Computed values

- Ti₂PbSrO₆ (No. 121): RPBE (remark: doubtful: the cell and its end members may not have kept one structure) ΔH_mix relative to SrTiO₃ (I4/mcm) and PbTiO₃ (I4/mcm) -0.621 meV per atom